Calculated properties

GaAs (001)–V2Ga5 interface / r2SCAN with HSE06 band edges (remark: this method failed its lab check) / electron injection barrier 0.68 eV / hole injection barrier 0.54 eV
P2/c YTaO4(001) on Fm-3m AgCl(110) / r2SCAN+rVV10 / W_sep 0.91 J/m² / shortest interatomic distance across the interface 2.24 Å
Al0.625Ga0.375As0.875Sb0.125–GaAs heterointerface on GaAs(001) / HSE06 with spin–orbit coupling / electron barrier from Al0.625Ga0.375As0.875Sb0.125 into GaAs -0.255 eV / hole barrier from Al0.625Ga0.375As0.875Sb0.125 into GaAs -0.054 eV / calculated energy gap of Al0.625Ga0.375As0.875Sb0.125 1.613 eV / calculated energy gap of GaAs 1.304 eV
InPSb (Sb fraction 0.625)–InSb heterointerface on In0.75Ga0.25Sb(001) / HSE06 with spin–orbit coupling / electron barrier from InP0.375Sb0.625 into InSb 0.253 eV / hole barrier from InP0.375Sb0.625 into InSb -0.212 eV / calculated energy gap of InP0.375Sb0.625 0.065 eV / calculated energy gap of InSb 0.105 eV
YNiSb (110) [F-43m] covered by Co (110) [Fm-3m] / r2SCAN+rVV10 / shortest interatomic distance across the interface 2.44 Å / interface dipole Δ 0.98 eV
InOF (101) [Fddd]/TaRuSb (110) [F-43m] heterojunction / r2SCAN+rVV10 with HSE06 band edges / hole barrier from InOF into TaRuSb -2.99 eV / electron barrier from TaRuSb into InOF -1.10 eV
β-Ga2O3–β-Al0.5In0.25Ga1.25O3 heterointerface on β-Al0.5In0.25Ga1.25O3(010) / a dielectric-dependent hybrid with spin–orbit coupling / electron barrier from β-Ga2O3 into β-Al0.5In0.25Ga1.25O3 0.234 eV / calculated energy gap of β-Ga2O3 4.993 eV / calculated energy gap of β-Al0.5In0.25Ga1.25O3 5.135 eV
BeTe (110)–TiN interface / r2SCAN with HSE06 band edges (remark: this method failed a lab check: a barrier's change between two contacts on one III–V crystal; this method failed a lab check: a barrier's change between two nitrides or other such compounds on Si or Ge) / electron injection barrier 2.06 eV / hole injection barrier 0.35 eV